DFT results

## PtCuAl2 (P21, #4), (001)-oriented surface, slab thickness = 14.5 Å
PBEsol results
N(E) within ~0.2 eV of EF: 0.295 states/eV per atom

## WMo3 (R-3m), (0001) surface, 3.7 Å film
r2SCAN results
N(E) within ~0.2 eV of EF: 1.356 states/eV per atom

## CeFeSi (P4/nmm, #129), (100)-oriented surface, slab thickness = 6.1 Å
PBE results
N(E) within ~0.2 eV of EF: 1.383 states/eV per atom
maximum spin magnetic moment on a single atom: 0.275 μB

## AgIn (C2/m, #12), (100)-oriented surface, slab thickness = 11.9 Å
r2SCAN results
N(E) within ~0.2 eV of EF: 0.316 states/eV per atom

## La2AgCuSi2 (P-6m2, #187)
PBE+D3 results
N(E) within ~0.2 eV of EF: 0.625 states/eV per atom

## B27 titanium monosilicide, (100)-oriented surface, slab thickness = 13.1 Å
r2SCAN results
N(E) within ~0.2 eV of EF: 0.474 states/eV per atom

## alpha-calcium, (110)-oriented surface, slab thickness = 13.5 Å
PBE+D3(BJ) results
N(E) within ~0.2 eV of EF: 1.381 states/eV per atom

## SrAu2 (P6/mmm), (11-20) surface, 9.6 Å film
r²SCAN+rVV10 results
N(E) within ~0.2 eV of EF: 0.307 states/eV per atom

## indium bismuthide (F-43m, #216), (110)-oriented surface, slab thickness = 12.1 Å
PBEsol results
remark: doubtful
N(E) within ~0.2 eV of EF: 0.060 states/eV per atom

## Al3In (I4/mmm, #139)
LDA results
N(E) within ~0.2 eV of EF: 0.423 states/eV per atom
⟨vF⟩: 14.10 10⁵ m/s

## NiCu4 (C2/m, #12)
PBE results
N(E) within ~0.2 eV of EF: 0.475 states/eV per atom

## HfNbN2 (P-3m1, #164), (11-20)-oriented surface, slab thickness = 7.5 Å
r2SCAN results
N(E) within ~0.2 eV of EF: 0.601 states/eV per atom

## AuAg (R-3m, #166), (11-20)-oriented surface, slab thickness = 8.8 Å
WC results
N(E) within ~0.2 eV of EF: 0.327 states/eV per atom

## MnP (Pnma), (001) surface, 8.7 Å film
PBE results
remark: doubtful
N(E) within ~0.2 eV of EF: 1.253 states/eV per atom

## HfMoCN (P3m1), (11-20) surface, 8.9 Å film
PBE results
N(E) within ~0.2 eV of EF: 0.583 states/eV per atom

## lanthanum dihydride, (111)-oriented film, around 10 angstroms thick, outermost hydrogen swapped out for iodine
PBE results
N(E) within ~0.2 eV of EF: 0.278 states/eV per atom